Computed values

compound & system & method & remark & μ(Hf) at the saddle point, lowest-barrier hop [μB] & closest-atom distance from Hf at the transition state of the lowest-barrier diffusion hop [Å] \\
\hline
excess Hf atom in non-crystalline Ti$_{37}$Al$_{27}$C$_{36}$ & relaxed from the largest voids, mean over sites & DFT-r2SCAN & a learned potential made the glass & 0.0 & 2.19 \\